Within DFT-LDA, perovskite BaTiO3 with 1 La and 1 K co-substituted on the Ba site in 8 formula units (lowest-energy config. found, stress = 0, SG Cm, pseudocubic a ≤ b ≤ c) (remark: not checked against measurements) is found to have a lattice constant a of 3.922 Å, a lattice constant b of 3.922 Å, a lattice constant c of 3.928 Å, a volume per formula unit of 60.43 Å³, a mean bond angle at the anions that join octahedra of 174.1 degrees and a largest deviation of a cell angle from 90° of 0.1 degrees.
Within DFT (r2SCAN), rock salt ZnO with Sc on 12.5% of the cation sites and compensating vacancies on 6.25% of the cation sites (stress-free, one quasi-random Zn39Sc6O48 cell) is found to have a lattice constant a of 4.291 Å.
Within DFT (PBEsol), polar orthorhombic (Pca21) Hf0.5Zr0.5O2 with Al on 6.25% of the cation sites and Ta on 6.25% of the cation sites ((001) film at 0% biaxial strain, one quasi-random Hf14Zr14Al2Ta2O64 cell) (remark: not checked against measurements) is found to have a lattice constant a of 5.243 Å, a lattice constant b of 4.996 Å and a lattice constant c of 5.032 Å.
(Be, Sn) co-doped layered hexagonal AlN with 4.17% Be and 4.17% Sn on the cation sites, layers held flat (fully relaxed, single Al44Be2Sn2N48 SQS) was studied in DFT (r2SCAN) (remark: not checked against measurements), where its lattice constant a equals 3.291 Å and its lattice constant c equals 4.204 Å.
polar orthorhombic (Pca21) HfO2 with Sc on 12.5% of the cation sites and Mo on 6.25% of the cation sites (fully relaxed, single Hf26Sc4Mo2O64 SQS) was studied in r²SCAN+rVV10 (remark: not checked against measurements), where its lattice constant a equals 5.237 Å, its lattice constant b equals 5.005 Å and its lattice constant c equals 5.035 Å.
Within DFT (r2SCAN), rock salt AlN with Zn on 4.17% of the cation sites and Ge on 4.17% of the cation sites (stress-free, one quasi-random Al44Zn2Ge2N48 cell) (remark: not checked against measurements) is found to have a lattice constant a of 4.057 Å.
Within r²SCAN+rVV10, polar orthorhombic Hf0.5Zr0.5O2 doped with 3.12% Sr (cation-site basis) with both compensating (1.56%) and uncompensated (1.56%) vacancies on the O sites (fully relaxed, single Zr16Hf15SrO62 SQS) (remark: not checked against measurements) is found to have a lattice constant a of 5.243 Å, a lattice constant b of 5.052 Å and a lattice constant c of 5.090 Å.
Within r²SCAN+rVV10, ZrO2 (polar orthorhombic Pca2₁) doped with Nd on 6.25% of the cation sublattice and charge-balanced by vacancies on 1.56% of O sites ((111) film, ε_xx = ε_yy = -2%, single SQS cell (Zr30Nd2O63)) (remark: not checked against measurements) is found to have a lattice constant a of 5.245 Å, a lattice constant b of 5.063 Å and a lattice constant c of 5.112 Å.
perovskite SrZrO3 with 1 Sr replaced by Cd in a supercell of 8 formula units (unstressed, Pm symmetry, axes ordered a ≤ b ≤ c (pseudocubic)) was studied in DFT-LDA (remark: not checked against measurements), where its lattice constant a equals 4.032 Å, its lattice constant b equals 4.042 Å, its lattice constant c equals 4.047 Å, its volume per formula unit equals 65.95 Å³, its mean bond angle at the anions that join octahedra equals 152.2 degrees and its largest deviation of a cell angle from 90° equals 0.5 degrees.
rock salt AlN with C on 2.08% of the anion sites and O on 2.08% of the anion sites (Al48CN46O supercell, zero stress) was studied in DFT (PBEsol) (remark: not checked against measurements), where its lattice constant a equals 4.051 Å.
(Zn, Si) co-doped layered hexagonal Al0.67Sc0.33N with 2.08% Zn and 2.08% Si on the cation sites, layers held flat (fully relaxed, single Al30Sc16SiZnN48 SQS) was studied in r²SCAN+rVV10 (remark: not checked against measurements), where its lattice constant a equals 3.429 Å and its lattice constant c equals 4.282 Å.
Pca2₁ Hf0.75Zr0.25O2 with 3.12% Ti on the cation sites (fully relaxed, single Hf23Zr8TiO64 SQS) was studied in DFT (PBEsol) (remark: not checked against measurements), where its lattice constant a equals 5.231 Å, its lattice constant b equals 5.016 Å and its lattice constant c equals 5.042 Å.
vacancy-compensated Si-doped Al0.75Sc0.25N in the layered hexagonal phase, kept flat, with 6.25% Si and 2.08% vacancies per cation site (+3% biaxial strain relative to the wurtzite phase's (0001) plane, one Al32Sc12Si3N48 SQS cell) was studied in DFT (r2SCAN) (remark: not checked against measurements), where its lattice constant a equals 3.312 Å and its lattice constant c equals 4.358 Å.
rutile TiO2 with 2 Sc for Ti and 1 Mo for Ti in 16 formula units (lowest arrangement found, stress-free, space group Fmm2, the ideal rutile cell's axes a ≤ b) was studied in r²SCAN+rVV10 (remark: not checked against measurements; the rutile cell can't hold a distortion that may lower it; functionals give different space groups), where its lattice constant a equals 4.617 Å, its lattice constant b equals 4.617 Å, its lattice constant c equals 2.983 Å, its volume per formula unit equals 31.80 Å³ and its largest deviation of a cell angle from 90° equals 0.2 degrees.
vacancy-compensated Ga-doped ZnO in the layered hexagonal phase, kept flat, with 8.33% Ga and 4.17% vacancies per cation site (fully relaxed, single Zn42Ga4O48 SQS) was studied in r²SCAN+rVV10, where its lattice constant a equals 3.408 Å and its lattice constant c equals 4.421 Å.
layered hexagonal (held flat) Al0.75Sc0.25N with Hf on 6.25% of the cation sites and compensating vacancies on 2.08% of the cation sites (clamped to the wurtzite phase's (0001) plane at -1% biaxial strain, one quasi-random Al32Sc12Hf3N48 cell) was studied in r²SCAN+rVV10 (remark: not checked against measurements), where its lattice constant a equals 3.241 Å and its lattice constant c equals 4.549 Å.
Within DFT (PBEsol), the 8-formula-unit perovskite BaZrO3 cell containing 1 Al in place of Zr and 1 H on interstitial sites (most favorable arrangement found, cell and ions relaxed, space group P1, referred to pseudo-cubic axes a ≤ b ≤ c) (remark: not checked against measurements) is found to have a lattice constant a of 4.138 Å, a lattice constant b of 4.162 Å, a lattice constant c of 4.163 Å, a volume per formula unit of 71.70 Å³, a mean bond angle at the anions that join octahedra of 172.8 degrees and a largest deviation of a cell angle from 90° of 0.5 degrees.
Within DFT (r2SCAN), Ga-doped wurtzite ZnO with Ga on 12.5% of cation sites and charge-compensating vacancies on 6.25% of cation sites (fully relaxed, single Zn39Ga6O48 SQS) is found to have a lattice constant a of 3.239 Å and a lattice constant c of 5.178 Å.
Within DFT-LDA, cubic rocksalt (B1) AlN with indium and gadolinium substituting 12.5% and 12.5% of the cations, respectively (fully relaxed, single Al36In6Gd6N48 SQS) (remark: not checked against measurements) is found to have a lattice constant a of 4.256 Å.
(In, Y) co-doped layered hexagonal AlN with 8.33% In and 8.33% Y on the cation sites, layers held flat (fully relaxed, single Al40In4Y4N48 SQS) was studied in r²SCAN+rVV10 (remark: not checked against measurements), where its lattice constant a equals 3.381 Å and its lattice constant c equals 4.333 Å.
Within DFT-LDA, zinc blende BeO with Zn on 8.33% of the cation sites (stress-free, one quasi-random Be44Zn4O48 cell) (remark: not checked against measurements) is found to have a lattice constant a of 3.823 Å.
Within DFT (PBEsol), rock salt AlN with Be on 4.17% of the cation sites and Ti on 4.17% of the cation sites (stress-free, one quasi-random Al44Be2Ti2N48 cell) (remark: not checked against measurements) is found to have a lattice constant a of 4.050 Å.
Within DFT (r2SCAN), layered hexagonal (held flat) AlN with Zn on 16.7% of the cation sites and Si on 16.7% of the cation sites (clamped to the wurtzite phase's (0001) plane at -3% biaxial strain, one quasi-random Al32Zn8Si8N48 cell) (remark: not checked against measurements) is found to have a lattice constant a of 3.009 Å and a lattice constant c of 5.220 Å.
layered hexagonal (held flat) ZnO with Na on 16.7% of the cation sites and Ga on 16.7% of the cation sites (stress-free, one quasi-random Zn32Na8Ga8O48 cell) was studied in DFT (PBEsol) (remark: not checked against measurements), where its lattice constant a equals 3.479 Å and its lattice constant c equals 4.412 Å.
(Sr, Sn) co-doped layered hexagonal GaN with 16.7% Sr and 16.7% Sn on the cation sites, layers held flat (fully relaxed, single Ga32Sr8Sn8N48 SQS) was studied in DFT-LDA (remark: not checked against measurements), where its lattice constant a equals 3.492 Å and its lattice constant c equals 4.806 Å.
Within DFT (PBEsol), perovskite-phase BaTiO3 with Sr occupying 1 of the Ba sites and Zr occupying 1 of the Ti sites in 8 formula units (single quasirandom supercell, fully relaxed at zero pressure, R3m phase, pseudocubic lattice parameters a ≤ b ≤ c) (remark: not checked against measurements) is found to have a lattice constant a of 4.008 Å, a lattice constant b of 4.008 Å, a lattice constant c of 4.008 Å, a volume per formula unit of 64.38 Å³, a mean bond angle at the anions that join octahedra of 172.7 degrees and a largest deviation of a cell angle from 90° of 0.2 degrees.
zinc blende Al0.75Sc0.25N with Ti on 8.33% of the cation sites and C on 8.33% of the anion sites (stress-free, one quasi-random Al32Sc12Ti4C4N44 cell) was studied in DFT (r2SCAN) (remark: not checked against measurements), where its lattice constant a equals 4.530 Å.
(Zn, Ti) co-doped layered hexagonal AlN with 8.33% Zn and 8.33% Ti on the cation sites, layers held flat (-1% biaxial strain relative to the wurtzite phase's (0001) plane, one Al40Zn4Ti4N48 SQS cell) was studied in DFT (r2SCAN) (remark: not checked against measurements), where its lattice constant a equals 3.110 Å and its lattice constant c equals 4.539 Å.
Within DFT (PBEsol), perovskite SrTiO3 with 4 Sr replaced by Ba in a supercell of 8 formula units (one quasi-random cell, (110) film clamped to the lattice of SrRuO3, space group Cc, pseudocubic axes a ≤ b) (remark: not checked against measurements; functionals give different space groups; for one orientation of the dopants) is found to have a lattice constant a of 3.936 Å, a lattice constant b of 3.936 Å, a lattice constant c of 3.900 Å, a volume per formula unit of 60.41 Å³, a mean bond angle at the anions that join octahedra of 174.4 degrees and a largest deviation of a cell angle from 90° of 1.0 degrees.
polar orthorhombic HfO2 doped with 3.12% Mg (cation-site basis) with both compensating (1.56%) and uncompensated (3.12%) vacancies on the O sites (fully relaxed, single Hf31MgO61 SQS) was studied in hybrid DFT (HSE06) (remark: not checked against measurements), where its lattice constant a equals 5.236 Å, its lattice constant b equals 5.027 Å and its lattice constant c equals 5.059 Å.
Within r²SCAN+rVV10, cadmium-doped zinc blende ZnS, 50 at.% on the cation sublattice (fully relaxed, single Zn24Cd24S48 SQS) (remark: not checked against measurements) is found to have a lattice constant a of 5.604 Å.
Within DFT (PBEsol), perovskite CaTiO3 with 6 Ca replaced by Pb in a supercell of 8 formula units (one SQS realization, cell and positions fully optimized at 0 GPa, Pmm2, axes a_pc ≤ b_pc ≤ c_pc) (remark: not checked against measurements; functionals give different forms of the perovskite cell) is found to have a lattice constant a of 3.804 Å, a lattice constant b of 3.812 Å, a lattice constant c of 4.370 Å, a volume per formula unit of 63.37 Å³ and a mean bond angle at the anions that join octahedra of 159.4 degrees.